First-principles data

Crystal & System & Theory & Remark & Result \\
\hline
amorphous In-Ga-Zn oxide (In:Ga:Zn = 2:3:1) & O atom (bonded to 1 In and 3 Ga; 3.85 Å from the defect) at interstitial H (charge -1; as a hydroxyl; nearest metals Zn at 2.3 Å, Ga at 2.5 Å, In at 2.7 Å, In at 3.0 Å and Ga at 3.1 Å) & r2SCAN & such values missed their lab check; a learned potential made the glass; it may ionize in a larger cell; metals trap two of the electrons, and in HSE06 such forms are almost never as stable as charge +1; includes a lasting rearrangement of the glass & ¹⁷O NMR quadrupolar coupling parameter C_Q 3.96 MHz; quadrupole asymmetry parameter η 0.32 \\
amorphous In-Ga-Zn oxide (In:Ga:Zn = 3:1:1) & O atom (neighbours Ga at 1.94 Å (which has 4 O), Zn at 2.06 Å (4 O), In at 2.20 Å (5 O), In at 2.40 Å (5 O); 2.63 Å from the defect) at an O vacancy (charge +2; the missing O was bonded to 3 In; nearest metals In at 2.2 Å, In at 2.5 Å, In at 3.1 Å, Ga at 3.5 Å and In at 3.5 Å) & r2SCAN & such values missed their lab check; a learned potential made the glass; the sign means little, as η is near 1 & ¹⁷O NMR quadrupolar coupling parameter C_Q 3.46 MHz; quadrupole asymmetry parameter η 0.90 \\
amorphous In-Ga-Zn oxide (In:Ga:Zn = 1:3:2) & O atom (bonded to 1 In, 1 Ga and 1 Zn; 3.20 Å from the defect) at an O vacancy holding one H (charge -1; as H on metal; the missing O was bonded to 2 Ga and 1 Zn; nearest metals Ga at 1.5 Å, Ga at 1.6 Å, Zn at 2.0 Å, Ga at 3.5 Å and Zn at 3.5 Å) & r2SCAN & such values missed their lab check; a learned potential made the glass; metals trap two of the electrons, and in HSE06 such forms are almost never as stable as charge +1 & ¹⁷O NMR quadrupolar coupling parameter C_Q 5.49 MHz; quadrupole asymmetry parameter η 0.35 \\
amorphous Ga-Zn oxide (Ga:Zn = 1:2) & O atom (bonded to 1 Ga and 3 Zn at 1.84 to 2.09 Å) (the lower in coupling of 2 such), defect-free, quenched sample 5 & r2SCAN with semicore states & such values missed their lab check; a learned potential made the glass & ¹⁷O NMR quadrupolar coupling parameter C_Q -2.83 MHz \\
amorphous In-Ga oxide (In:Ga = 1:5) & O atom (bonded to 1 In and 2 Ga; 3.89 Å from the defect) at interstitial H (charge -1; as a hydroxyl; nearest metals In at 2.5 Å, Ga at 2.6 Å, Ga at 2.6 Å, In at 3.0 Å and Ga at 3.2 Å) & r2SCAN & such values missed their lab check; a learned potential made the glass; metals trap two of the electrons, and in HSE06 such forms are almost never as stable as charge +1 & ¹⁷O NMR quadrupolar coupling parameter C_Q 4.93 MHz; quadrupole asymmetry parameter η 0.54 \\
amorphous-phase In$_2$O$_3$ & O atom (bonded to 4 In; 1.92 Å from the defect) at interstitial H (charge +1; as a hydroxyl; nearest metals In at 2.6 Å, In at 2.7 Å, In at 2.8 Å, In at 2.9 Å and In at 2.9 Å) & r2SCAN & such values missed their lab check; a learned potential made the glass & ¹⁷O NMR quadrupolar coupling parameter C_Q -2.13 MHz; quadrupole asymmetry parameter η 0.54 \\
non-crystalline In-Ga oxide of metal composition In:Ga = 1:2 & O atom (bonded to 2 In and 2 Ga; 3.85 Å from the defect) at interstitial H (charge +1; as a hydroxyl; nearest metals Ga at 2.4 Å, Ga at 2.5 Å, In at 2.6 Å, Ga at 2.9 Å and In at 3.3 Å) & LAK on r2SCAN geometries & such values missed their lab check; a learned potential made the glass; includes a lasting rearrangement of the glass & ¹⁷O NMR quadrupolar coupling parameter C_Q -2.32 MHz \\
a-InGaZnO (In:Ga:Zn = 1:2:1) & O atom (bonded to 1 In and 2 Ga; 3.71 Å from the defect) at an O vacancy (charge +2; the missing O was bonded to 1 In and 2 Ga; nearest metals Ga at 2.1 Å, Ga at 2.3 Å, In at 3.2 Å, In at 3.4 Å and Ga at 3.5 Å) & LAK on r2SCAN geometries & such values missed their lab check; a learned potential made the glass; the structure isn't a minimum in HSE06; includes a lasting rearrangement of the glass & ¹⁷O NMR quadrupolar coupling parameter C_Q 4.83 MHz \\
a-InGaZnO (In:Ga:Zn = 3:2:1) & O atom (bonded to 1 In and 2 Ga; 3.96 Å from the defect) at interstitial H (charge +1; as a hydroxyl; nearest metals Zn at 2.3 Å, In at 2.4 Å, In at 2.6 Å, In at 2.7 Å and In at 3.5 Å) & LAK on r2SCAN geometries & such values missed their lab check; a learned potential made the glass & ¹⁷O NMR quadrupolar coupling parameter C_Q 4.94 MHz \\
non-crystalline Ga-Zn oxide of metal composition Ga:Zn = 1:5 & O atom (bonded to 1 Ga and 3 Zn; 3.99 Å from the defect) at interstitial H (charge -1; as a hydroxyl; nearest metals Zn at 2.5 Å, Zn at 2.6 Å, Zn at 2.7 Å, Zn at 2.8 Å and Zn at 2.9 Å) & r2SCAN & such values missed their lab check; a learned potential made the glass; metals trap two of the electrons, and in HSE06 such forms are almost never as stable as charge +1; includes a lasting rearrangement of the glass & ¹⁷O NMR quadrupolar coupling parameter C_Q -2.45 MHz; quadrupole asymmetry parameter η 0.63 \\
non-crystalline Ga-Zn oxide of metal composition Ga:Zn = 2:1 & O atom (bonded to 3 Ga; to 3 Ga and 1 Zn without the defect; 2.78 Å from the defect) at an O vacancy holding two H (charge +2; as one H on metal and a hydroxyl; the missing O was bonded to 2 Ga and 1 Zn; nearest metals Zn at 1.7 Å, Ga at 1.8 Å, Ga at 3.1 Å, Ga at 3.3 Å and Ga at 3.3 Å) & HSE06 on r2SCAN geometries & such values missed their lab check; a learned potential made the glass; includes a lasting rearrangement of the glass & ¹⁷O NMR quadrupolar coupling parameter C_Q 5.54 MHz \\
amorphous In-Ga-Zn oxide (In:Ga:Zn = 1:1:2) & O atom (bonded to 1 In and 2 Zn; 3.25 Å from the defect) at an O vacancy (charge 0; the missing O was bonded to 1 In, 1 Ga and 2 Zn; nearest metals Zn at 1.8 Å, In at 1.9 Å, Zn at 1.9 Å, Ga at 2.5 Å and Zn at 3.4 Å) & LAK on r2SCAN geometries & such values missed their lab check; a learned potential made the glass & ¹⁷O NMR quadrupolar coupling parameter C_Q 4.04 MHz \\
a-InGaZnO (In:Ga:Zn = 1:4:1) & O atom (bonded to 2 Ga and 1 Zn; to 3 Ga and 1 Zn without the defect; 2.68 Å from the defect) at an O vacancy (charge 0; the missing O was bonded to 1 In, 1 Ga and 1 Zn; nearest metals In at 2.3 Å, Zn at 2.3 Å, Ga at 2.6 Å, Ga at 2.6 Å and Zn at 3.2 Å) & r2SCAN & such values missed their lab check; a learned potential made the glass; it may ionize in a larger cell; includes a lasting rearrangement of the glass & ¹⁷O NMR quadrupolar coupling parameter C_Q 5.20 MHz; quadrupole asymmetry parameter η 0.35 \\
non-crystalline Ga-Zn oxide of metal composition Ga:Zn = 5:1 & O atom (bonded to 2 Ga; to 2 Ga and 1 Zn without the defect; 1.48 Å from the defect) at interstitial H (charge -1; as a hydroxyl; nearest metals Zn at 2.5 Å, Ga at 2.5 Å, Ga at 2.6 Å, Ga at 2.6 Å and Ga at 2.8 Å) & HSE06 on r2SCAN geometries & such values missed their lab check; a learned potential made the glass; metals trap two of the electrons & ¹⁷O NMR quadrupolar coupling parameter C_Q -5.47 MHz \\
a-InGaZnO (In:Ga:Zn = 2:1:3) & O atom (bonded to 1 Ga and 2 Zn; to 1 In and 3 Zn without the defect; 2.83 Å from the defect) at interstitial H (charge -1; as H on metal; nearest metals Zn at 1.7 Å, Zn at 1.7 Å, Zn at 2.6 Å, Zn at 2.7 Å and Zn at 3.0 Å) & r2SCAN & such values missed their lab check; a learned potential made the glass; usually not the lowest form at this charge; includes a lasting rearrangement of the glass & ¹⁷O NMR quadrupolar coupling parameter C_Q 2.86 MHz; quadrupole asymmetry parameter η 0.68 \\
non-crystalline In-Ga oxide of metal composition In:Ga = 3:1 & O atom (bonded to 3 In; to 4 In without the defect; 2.00 Å from the defect) at an O vacancy with one H 3.2 Å away (charge -1; as H on metal; the missing O was bonded to 4 In; the metals nearest to the vacant site are In at 1.8 Å, In at 1.8 Å, In at 2.4 Å, In at 3.8 Å and In at 3.8 Å) & LAK on r2SCAN geometries & such values missed their lab check; a learned potential made the glass; metals trap two of the electrons, and in HSE06 such forms are almost never as stable as charge +1 & ¹⁷O NMR quadrupolar coupling parameter C_Q 5.46 MHz \\
amorphous In-Ga-Zn oxide (In:Ga:Zn = 2:1:1) & O atom (bonded to 2 In, 1 Ga and 1 Zn; 2.78 Å from the defect) at an O vacancy holding one H (charge -1; as H on metal; the missing O was bonded to 1 Ga and 2 Zn; nearest metals Zn at 1.6 Å, Ga at 1.6 Å, Zn at 2.6 Å, Zn at 2.7 Å and Zn at 3.4 Å) & LAK on r2SCAN geometries & such values missed their lab check; a learned potential made the glass; it may ionize in a larger cell; metals trap two of the electrons, and in HSE06 such forms are almost never as stable as charge +1; the sign means little, as η is near 1 & ¹⁷O NMR quadrupolar coupling parameter C_Q -3.52 MHz \\
non-crystalline In-Zn oxide of metal composition In:Zn = 1:5 & O atom (neighbours Zn at 2.00 Å (which has 5 O), Zn at 2.01 Å (4 O), Zn at 2.11 Å (5 O), Zn at 2.12 Å (4 O), In at 2.24 Å (6 O); 3.9 Å from the defect) at interstitial H (charge -1; as H on metal; nearest metals Zn at 1.6 Å, Zn at 1.7 Å, Zn at 2.9 Å, Zn at 3.2 Å and Zn at 3.2 Å) & HSE06 on r2SCAN geometries & such values missed their lab check; a learned potential made the glass; usually not the lowest form at this charge; includes a lasting rearrangement of the glass; the sign means little, as η is near 1 & ¹⁷O NMR quadrupolar coupling parameter C_Q -2.30 MHz; quadrupole asymmetry parameter η 0.90 \\
a-InGaZnO (In:Ga:Zn = 5:1:6) & O atom (bonded to 2 In, 1 Ga and 1 Zn at 1.82 to 2.25 Å), undefected host, quenched structure no. 6 & LAK on r2SCAN geometries & such values missed their lab check; a learned potential made the glass & ¹⁷O NMR quadrupolar coupling parameter C_Q 3.32 MHz \\
non-crystalline In-Zn oxide of metal composition In:Zn = 5:1 & O atom (bonded to 3 In and 1 Zn; 3.91 Å from the defect) at an O vacancy (charge +2; the missing O was bonded to 4 In; nearest metals In at 2.3 Å, In at 2.7 Å, In at 2.7 Å, In at 2.9 Å and In at 3.5 Å) & HSE06 on r2SCAN geometries & such values missed their lab check; a learned potential made the glass; includes a lasting rearrangement of the glass & ¹⁷O NMR quadrupolar coupling parameter C_Q 2.57 MHz \\
a-InGaZnO (In:Ga:Zn = 2:1:2) & O atom (bonded to 1 In and 2 Ga; 2.60 Å from the defect) at an O vacancy with one H 2.9 Å away (charge -1; as H on metal; the missing O was bonded to 2 Ga and 1 Zn; the metals nearest to the vacant site are In at 2.1 Å, In at 2.1 Å, Zn at 2.2 Å, Zn at 3.3 Å and Ga at 3.4 Å) & HSE06 on r2SCAN geometries & such values missed their lab check; a learned potential made the glass; it may ionize in a larger cell; metals trap two of the electrons, and in HSE06 such forms are almost never as stable as charge +1; includes a lasting rearrangement of the glass & ¹⁷O NMR quadrupolar coupling parameter C_Q 5.20 MHz \\
non-crystalline Ga-Zn oxide of metal composition Ga:Zn = 1:1 & O atom (neighbours Ga at 1.89 Å (which has 4 O), Ga at 1.90 Å (4 O), Ga at 1.99 Å (4 O), Zn at 2.48 Å (4 O); 2.62 Å from the defect) at an O vacancy (charge +2; the missing O was bonded to 1 Ga and 3 Zn; nearest metals Ga at 2.2 Å, Zn at 2.7 Å, Zn at 2.8 Å, Zn at 2.8 Å and Zn at 3.1 Å) & HSE06 on r2SCAN geometries & such values missed their lab check; a learned potential made the glass; includes a lasting rearrangement of the glass & ¹⁷O NMR quadrupolar coupling parameter C_Q 3.20 MHz; quadrupole asymmetry parameter η 0.35 \\
non-crystalline In-Zn oxide of metal composition In:Zn = 2:1 & O atom (bonded to 4 In at 2.10 to 2.27 Å), undefected host, quenched structure no. 6 & r2SCAN with semicore states & such values missed their lab check; a learned potential made the glass & ¹⁷O NMR quadrupolar coupling parameter C_Q -1.91 MHz \\
amorphous In-Ga oxide (In:Ga = 2:1) & O atom (of a hydroxyl; neighbours In at 2.15 Å (which has 6 O), In at 2.16 Å (6 O); H at 0.969 Å; 0.97 Å from the defect) at interstitial H (charge +1; as a hydroxyl; nearest metals In at 2.5 Å, In at 2.6 Å, In at 2.8 Å, Ga at 2.9 Å and In at 3.0 Å) & HSE06 on r2SCAN geometries & such values missed their lab check; a learned potential made the glass; includes a lasting rearrangement of the glass & ¹⁷O NMR quadrupolar coupling parameter C_Q -6.75 MHz; quadrupole asymmetry parameter η 0.57 \\
a-InGaZnO (In:Ga:Zn = 5:1:3) & O atom (bonded to 3 In and 1 Zn; 1.86 Å from the defect) at an O vacancy (charge +2; the missing O was bonded to 2 In and 2 Zn; nearest metals In at 2.1 Å, Zn at 2.4 Å, In at 2.6 Å, Zn at 2.8 Å and Zn at 2.8 Å) & HSE06 on r2SCAN geometries & such values missed their lab check; a learned potential made the glass; includes a lasting rearrangement of the glass & ¹⁷O NMR quadrupolar coupling parameter C_Q 2.66 MHz \\
a-InGaZnO (In:Ga:Zn = 3:1:2) & O atom (bonded to 1 In, 2 Ga and 1 Zn; 3.99 Å from the defect) at interstitial H (charge +1; as a hydroxyl; nearest metals In at 2.4 Å, In at 2.4 Å, Ga at 2.4 Å, Zn at 2.6 Å and Zn at 3.2 Å) & r2SCAN & such values missed their lab check; a learned potential made the glass & ¹⁷O NMR quadrupolar coupling parameter C_Q -2.80 MHz; quadrupole asymmetry parameter η 0.56 \\
amorphous In-Ga oxide (In:Ga = 1:1) & O atom (bonded to 2 In and 2 Ga; 3.94 Å from the defect) at interstitial H (charge +1; as a hydroxyl; nearest metals Ga at 2.5 Å, In at 2.6 Å, Ga at 2.6 Å, Ga at 2.7 Å and In at 2.8 Å) & r2SCAN & such values missed their lab check; a learned potential made the glass; includes a lasting rearrangement of the glass & ¹⁷O NMR quadrupolar coupling parameter C_Q -3.19 MHz; quadrupole asymmetry parameter η 0.76 \\
a-InGaZnO$_4$ (cooling rate 270 K/ps) & O atom (bonded to 1 In, 1 Ga and 1 Zn; 2.03 Å from the defect) at interstitial H (charge +1; as a hydroxyl; nearest metals Zn at 2.3 Å, Zn at 2.6 Å, In at 2.7 Å, Ga at 2.7 Å and Zn at 2.7 Å) & LAK on r2SCAN geometries & such values missed their lab check; a learned potential made the glass & ¹⁷O NMR quadrupolar coupling parameter C_Q 5.19 MHz \\
amorphous In-Ga-Zn oxide (In:Ga:Zn = 1:1:4) & O atom (bonded to 4 Zn; 3.97 Å from the defect) at interstitial H (charge +1; as a hydroxyl; nearest metals Zn at 2.4 Å, Zn at 2.4 Å, Zn at 2.5 Å, Zn at 2.7 Å and In at 2.7 Å) & r2SCAN & such values missed their lab check; a learned potential made the glass & ¹⁷O NMR quadrupolar coupling parameter C_Q 3.89 MHz; quadrupole asymmetry parameter η 0.82 \\
non-crystalline In-Zn oxide of metal composition In:Zn = 1:1 & O atom (bonded to 3 In and 1 Zn; 3.03 Å from the defect) at an O vacancy (charge +2; the missing O was bonded to 2 In and 2 Zn; nearest metals Zn at 2.1 Å, In at 2.3 Å, Zn at 2.5 Å, In at 3.0 Å and In at 3.6 Å) & LAK on r2SCAN geometries & such values missed their lab check; a learned potential made the glass; includes a lasting rearrangement of the glass & ¹⁷O NMR quadrupolar coupling parameter C_Q 1.90 MHz \\